Computed values

HISS run on alpha-aluminium oxide, Al-site Co, net spin 2 μB at charge 0 and 3 μB at charge -1, in a metastable form at charge 0 (remark: a lower electronic state was found) finished: mass-weighted lattice relaxation ΔQ between the 0 and -1 charge states = 1.67 amu^½ Å, largest atom displacement on changing charge state, 0/-1 = 0.16 angstrom
r2SCAN+rVV10 run on amorphous Ta2O5 with 4.7 OH per nm², reaction O-Zr(NEtMe)3* + H2O → O-Zr(NEtMe)2(OH)* + HNEtMe (co-reactant's ligand exchange; following O-H* + Zr(NEtMe)4 → O-Zr(NEtMe)3* + HNEtMe; the grafted Zr is bonded to one O and one OH of the surface), 1.27 nm² cell (remark: one patch of a glass that a learned potential made; other bonds change too) finished: zero-point energy correction to the reaction energy from the separated reactants to the separated products = 0.12 eV
binary-encounter-Bethe (BEB) theory on G0W0 levels//ωB97X-D3(BJ) run on gaseous BHEt, name: ethylhydridoboron (remark: not checked against measurements) finished: incident electron energy at maximum ionization cross section = 68 eV
HSE run on monoclinic gallia, H interstitial complexed with Ga-site Zn, charge +1, spin 1/2, on the Ga site with 4 O at a mean 1.84 Å, about C1 symmetry, nucleus: Ga with 4 O at 1.81 to 1.86 Å, 3.3 Å from the atom with the most spin finished: ⁶⁹Ga nuclear quadrupole coupling eQV_zz/h = -25.4 MHz, electric field gradient asymmetry parameter = 0.35, ∫(ρ↑ − ρ↓) dV over the atom's Voronoi cell = -0.002 electrons, s-projected spin magnetization within the atom's PAW sphere = -0.002 electrons, spin-up minus spin-down p occupation in the atom's PAW sphere = -0.002 electrons, d-orbital spin population in the atom's PAW sphere = 0.001 electrons